{"compound": "4H-SiC", "space_group": "#186", "system": "F(i)–Cl(C) center, C(h) site, total magnetization 0 μ_B (q = 0) and 1 μ_B (q = -1), metastable structure at q = 0", "method": "HISS", "remark": "this method missed its lab check", "transition level above valence band (0/-1) [eV]": 3.28, "transition level below conduction band (0/-1) [eV]": 0.40}
{"compound": "freestanding HfO2 membrane with (112) faces and 8 cation layers, derived from the tetragonal P42/nmc polymorph", "system": "indices based on a 3.6 × 3.6 × 5.2 Å unit cell, F substituted for 3 O per 36 Å² on each face, 2 F per O removed", "method": "one-shot HSE06 on r2SCAN+rVV10 orbitals and geometries", "remark": "not checked against measurements; it may have no barrier to the lower form; only metastable", "surface energy (mean of both faces, relative to the crystal and free HF and H2O at 0 K) [J/m²]": -1.0, "energy relative to the bulk monoclinic (P21/c) phase and free HF and H2O at 0 K [meV per cation]": -116.4}
{"compound": "elementary step N2H4* → NH2NH* + H* on I-covered Mo(321) with 6.3 preadsorbed I atoms per nm²", "system": "slab cell with a surface area of 1.11 nm²", "method": "harmonic transition-state theory on RPBE//rev-vdW-DF2", "remark": "the barrier may be too high, as the path starts above the reactants' lowest state; any barrier to entering the layer is left out", "log10 of the reaction probability per collision from the gas (300 °C, if the layer doesn't block it)": -7.1}
{"compound": "the gas-phase protolysis BBr3 + CH3C(O)OH → BBr2OC(CH3)(O) + HBr", "method": "transition-state theory with Eckart tunneling on r2SCAN-D4//ωB97X-D3(BJ)", "remark": "the same calculation in ωB97M-V missed its lab check on rates; overstated, as the saddle lies below the reactants", "log10 of the rate constant in cm³ molecule⁻¹ s⁻¹ (100 °C, high-pressure limit)": -10.3, "log10 of the rate constant in cm³ molecule⁻¹ s⁻¹ (200 °C, high-pressure limit)": -11.2, "log10 of the rate constant in cm³ molecule⁻¹ s⁻¹ (300 °C, high-pressure limit)": -11.8, "log10 of the rate constant in cm³ molecule⁻¹ s⁻¹ (400 °C, high-pressure limit)": -12.2}
{"compound": "hydroxylated monoclinic ZrO2(-111), with 2.3 terminal OH, 2.3 bridging OH and 2.3 H2O per nm²", "system": "recoil ejection of H2O from the surface, surface-normal impulse toward the vacuum on all of H2O, linked to the slab by 1 O–Zr bond, its O located 0.23 Å below the uppermost atom, 1.33 nm² cell at 0 K", "method": "r²SCAN", "length of its O-Zr bond to the surface (before the kick) [Å]": 2.33, "mean O-H bond length within the group (before the kick) [Å]": 0.99, "total Bader charge of the group (before the kick) [e]": 0.02, "Bader charge of the kicked O (before the kick) [e]": -1.34, "mean Bader charge of the Zr bonded to it (before the kick) [e]": 2.67}
{"compound": "bare a-Al2O3", "system": "surface Al atom (bonded to 3 O, and to N of the adsorbate; 0.2 Å below the adsorbate-free surface's top heavy atom) beside intact adsorbed NH3, areal coverage of 0.90 per square nanometer", "method": "PBEsol ΔSCF on r2SCAN+rVV10 geometries", "remark": "one small patch, and a learned potential made the glass; its calibration, in a metal, may not carry over", "core-level Al 2p3/2 binding energy (from the vacuum level of the adsorbate-free surface, calibrated to one measured line) [eV]": 79.23}
{"compound": "ordered Mg0.125Zn0.875Se", "space_group": "#216", "system": "Cr(Zn) defect, atomically ordered alloy, substitution at the 4b Wyckoff site, 4 neighbouring Se atoms, average site–Se distance 2.47 Å", "method": "DD-RSH-CAM", "remark": "this method missed its lab check", "highest stable charge [e]": 1, "lowest stable charge [e]": -1}
{"compound": "clean Ir(111) surface", "system": "C atom (in CH3; bonded to 3 H, and to Ir of the surface) of the adsorbed product of the step AlMe2(OiPr) → AlMe(OiPr)* + Me*, areal coverage of 0.98 per square nanometer", "method": "r2SCAN ΔSCF on r2SCAN+rVV10 geometries", "remark": "its lab check passed, but had no case like this; the product may have lower forms", "core-level C 1s binding energy (from the Fermi level, calibrated to one measured line) [eV]": 282.70}
{"compound": "amorphous In-Ga-Zn oxide (In:Ga:Zn = 5:1:6)", "system": "O atom (bonded to 3 In and 1 Zn; 3.11 Å from the defect) at interstitial H (charge -1; as H on metal; nearest metals Zn at 1.7 Å, In at 1.9 Å, Zn at 2.2 Å, Zn at 3.3 Å and In at 3.5 Å)", "method": "LAK on r2SCAN geometries", "remark": "such values missed their lab check; a learned potential made the glass; usually not the lowest form at this charge; the sign means little, as η is near 1", "quadrupole coupling C_Q of ¹⁷O [MHz]": -1.51}
{"compound": "(10-14) facet of NiCl2", "system": "ligand transfer Cl* + CH3COOH → CH3COO* + HCl, which hands CH3COO to a top Ni atom (originally bonded to 5 Cl), 1.44 nm² slab cell", "method": "r2SCAN+rVV10", "Bader charge of the reacting Ni atom at the transition state [e]": 1.18, "Bader charge of the reacting Cl atom at the transition state [e]": -0.29, "Bader charge of the reacting H atom at the transition state [e]": 0.37}
{"compound": "amorphous silicon oxycarbide with 9% C and no H (modelled as Si42C10O64)", "system": "reaction Si-C + H2S → Si-SH + H-C of one molecule with one Si-C bond, at one 1.88 Å bond picked as typical, with the attacked Si bonded to 2 O and 2 C, and the leaving C to 4 Si at angles of 87°, 109° and 139° to the bond", "method": "r2SCAN on r2SCAN+rVV10 geometries", "remark": "the same calculation in r2SCAN+rVV10 missed its lab check on reaction energies; the glass is a bond-switching model", "reaction energy (from the free gas and the empty glass, negative if favourable) [eV]": 1.57}
{"compound": "InGaZnO4 in the amorphous phase", "system": "O atom (bonded to 1 In and 2 Zn; 3.70 Å from the defect) at an O vacancy holding one H (charge -1; as H on metal; the missing O was bonded to 2 In, 1 Ga and 1 Zn; nearest metals In at 1.8 Å, Zn at 1.9 Å, Ga at 2.3 Å, In at 2.6 Å and Zn at 3.0 Å)", "method": "LAK on r2SCAN geometries", "remark": "such values missed their lab check; a learned potential made the glass; it may ionize in a larger cell; metals trap two of the electrons, and in HSE06 such forms are almost never as stable as charge +1", "quadrupole coupling C_Q of ¹⁷O [MHz]": 2.42}